{"compound": "amorphous In-Ga-O with In:Ga = 1:2", "system": "Ga atom (bonded to 4 O; 3.59 Å from the defect) at an O vacancy (charge 0; the missing O was bonded to 2 In and 1 Ga; nearest metals Ga at 1.6 Å, In at 1.7 Å, In at 2.7 Å, In at 2.9 Å and Ga at 3.4 Å)", "method": "r²SCAN", "remark": "not checked against measurements; a learned potential made the glass; with the core hole its sign may differ", "initial-state Ga 1s binding-energy shift (relative to its element's mean in the defect-free film) [eV]": 0.07, "initial-state Ga 1s binding-energy shift (relative to the same atom without the defect) [eV]": -0.04}
{"compound": "amorphous Ga-Zn-O with Ga:Zn = 5:1", "system": "Ga atom (neighbours O at 1.83, 1.83, 1.84 and 1.85 Å; nearest metal Ga at 2.79 Å; 3.03 Å from the defect) at interstitial H (charge +1; as a hydroxyl; nearest metals Ga at 2.4 Å, Ga at 2.5 Å, Ga at 2.9 Å, Ga at 3.0 Å and Ga at 3.0 Å)", "method": "r²SCAN", "remark": "not checked against measurements; a learned potential made the glass; without the cell's charged background, about 0.2 eV higher per unit of positive charge; with the core hole its sign may differ", "initial-state Ga 1s binding-energy shift (relative to its element's mean in the defect-free film) [eV]": 0.18, "initial-state Ga 1s binding-energy shift (relative to the same atom without the defect) [eV]": 0.45}